Compound, System, Theory, Remark, Effective coordination number around O, Mean bond distance of O to its bonded neighbours [angstrom]
Si-doped tetragonal Hf0.25Zr0.75O2 (P42/nmc) with 6.25% of the cation sites substituted, "σ = 0, single SQS configuration, Zr23Hf7Si2O64", r²SCAN+rVV10, "the tetragonal cell is distorted, and is tetragonal only on average", 3.0, 2.076
"zinc blende Zn0.67Mg0.33O doped with Sn on 4.17% of cation sites, charge-compensated by cation vacancies on 4.17% of cation sites", "σ = 0, single SQS configuration, Zn28Mg16Sn2O48", r²SCAN+rVV10, -, 3.8, 1.964
nonpolar orthorhombic Pbcn polymorph of HfO2 at cation fractions of 6.25% Sc and 3.12% Mo, "σ = 0, single SQS configuration, Hf29Sc2MoO64", r²SCAN+rVV10, -, 2.9, 2.069